First-principles data

Compound  Symmetry  Case  Method  Distance from germanium to the furthest atom in its first coordination sphere [Å]  Dilatation ΔV/V [%]
GeSi7  Pmm2  at a pressure of 4 GPa  GGA-PBEsol  2.363  -3.955
PdPtGeSi  Pm  at a pressure of 2.5 GPa  GGA-PBEsol  2.905  -1.440